With WC, we obtain for SrMg5Pd2 (Immm) (remark: doubtful: it includes the strain energy of another functional's geometry) an E_f of -0.43 eV/atom.
With DFT-r2SCAN, we obtain for the neutral O vacancy (Vac_O) (next to 1 Hf and 2 V) in V4HfTiO10 (Amm2, orthorhombic) (48-atom cell) a max. atomic spin moment ms of 1.607 μB.
With r2SCAN+rVV10, we obtain for the (100) AgCo2NiF8 surface (Cmmm, orthorhombic) (9.9 Å film) (remark: not the ground state) a surface energy γ of 0.94 J/m².
Calculations on neutral B in an interstitial position (B_i) in ScPtZn (Cmcm, orthorhombic) (36-atom cell, from the pure elements) with DFT-r2SCAN yield a formation energy E_f of 1.53 eV.
With vdW-DF2, we obtain for Zn substituting for Pt in Hf2V3Pt (R-3m) (1 in 4) (remark: doubtful: it includes the strain energy of another functional's geometry) an energy of substitution of 1.76 eV.
With vdW-DF, we obtain for the (110) BaSr3Zn2 surface (P4mm, tetragonal) (8.3 Å film) (remark: doubtful: it includes the strain energy of another functional's geometry) a surface energy γ of 0.65 J/m².
Calculations on FeCoNiGa (I-4m2, tetragonal) with DFT-PBEsol yield a density of states within about 0.4 eV of the Fermi energy of 0.725 states/eV per atom, a spin polarisation of the electronic states near the Fermi level of -44.00 % and a max. atomic spin moment ms of 2.684 μB.
Calculations on CrPS3Te (C2/m, monoclinic) with DFT-HSE06 yield a net magnetization of 0.50 μB per atom.
With vdW-DF, we obtain for the (100) SrCa2Ga2 surface (I4/mmm, tetragonal) (12.1 Å film) a density of states within about 0.2 eV of the Fermi energy of 0.826 states/eV per atom.
With mBEEF, we obtain for the (010) InGa2BAs4 surface (Cm, monoclinic) (7.8 Å film) a CBM depth below vacuum of 4.23 eV.
With GAM, we obtain for the (10-10) Ga2AlAs3 surface (P31m, trigonal) (6.0 Å film) a CBM depth below vacuum of 4.21 eV.
With rSCAN, we obtain for Sc2Pt4Zn3 (C2/m, monoclinic) a reflectance (589 nm) of 55.77 %, a refractive index at 589 nm of 3.022, an extinction coefficient k at 589 nm of 3.340, a refractive index at 193 nm of 1.569 and an extinction coefficient k at 193 nm of 2.171.